First-principles data

* ScInGaN3 [P3m1], (0001) in-plane biaxial strain of +2.25%, no out-of-plane cell relaxation: PBEsol mean nearest-neighbour distance 2.238 Å, minimum distance from Ga to its nearest neighbors 2.202 Å, distance from Ga to its farthest first-shell neighbor 2.215 Å
* palladium(II) fluoride [P42/mnm], lattice fixed to that of ZnF2: PBEsol mean nearest-neighbour distance 1.974 Å, ⟨d⟩ from the Pd site to its 6 NNs 2.040 Å